Task: estimate the DFT (PBEsol) result for neutral v_{N} (site 4 of 7) in Ga₆In₂N₇As (space group P3m1, #156) (calculated in a cell of 48 atoms).
Answer: calculated ε(lowest unoccupied) − ε(highest occupied) 0.000 eV

Q: What does DFT (PBEsol) give for a neutral Ga vacancy in RbGaBiH (space group P3m1) (36-atom cell)?
A: The calculated ε(lowest unoccupied) − ε(highest occupied) is 0.000 eV.

Task: estimate the hybrid DFT (HSE06) result for Ga substituting for Si (next to 6 Ca and 3 Sr) in SrCaSi (space group P31m) (1 in 9) (remark: doubtful).
Answer: calculated ε(lowest unoccupied) − ε(highest occupied) 0.123 eV

Task: estimate the LC-ωPBE result for Cl substituting for O (2-fold site) in KN2O2SF5 (space group P21/m) (1 in 8).
Answer: calculated ε(lowest unoccupied) − ε(highest occupied) 7.768 eV, total spin moment per cell 1 Bohr magnetons and maximum local spin moment 0.327 Bohr magnetons

Task: estimate the DFT-LDA result for S substituting for P (site 2 of 5) in In5AlP5Sb (space group P3m1) (1 in 15).
Answer: calculated ε(lowest unoccupied) − ε(highest occupied) 0.000 eV

Q: What does GW (G0W0 from r2SCAN) give for Ti_{In} in Al₄InP₂As₃ (space group I4̄m2, #119) (substituted fraction x = 1/5)?
A: The calculated ε(lowest unoccupied) − ε(highest occupied) is 0.741 eV.

Q: What does hybrid DFT (HSE06) give for neutral v_{Si} (site 3 of 3) in ordered Sn₀.₃₇₅Ge₀.₂₅Si₀.₃₇₅ (space group P3m1, #156) (calculated in a cell of 32 atoms)?
A: The calculated ε(lowest unoccupied) − ε(highest occupied) is 0.000 eV.

Q: What does DFT (r2SCAN) give for Bi_{Te} (next to 3 Hg and 1 Zn) in ZnHg₂MgTe₄ (space group R3m, #160) (substituted fraction x = 1/16) (remark: doubtful: the moment doesn't fit the electron count, so bands are partly filled on this k-mesh)?
A: The calculated ε(lowest unoccupied) − ε(highest occupied) is 0.000 eV.

Q: What does rev-vdW-DF2 give for P_{Se} (3-fold site) in GeSb₂SeTe₃ (space group Pm, #6) (substituted fraction x = 1/4)?
A: The calculated ε(lowest unoccupied) − ε(highest occupied) is 0.000 eV.

Q: What does hybrid DFT (HSE06) give for Ga₂In₅AsSb₆ (space group Cm, #8)?
A: The calculated ε(lowest unoccupied) − ε(highest occupied) is 0.025 eV.

Q: What does PBE0-1/3 give for neutral Cdᵢ in AlCdLa₃S₇ (space group P6₃, #173) (calculated in a cell of 24 atoms)?
A: The calculated ε(lowest unoccupied) − ε(highest occupied) is 2.189 eV.

Task: estimate the hybrid DFT (HSE06) result for a neutral In vacancy (next to 1 P and 3 Sb) in InGaPSb (space group Cm) (36-atom cell).
Answer: calculated ε(lowest unoccupied) − ε(highest occupied) 0.000 eV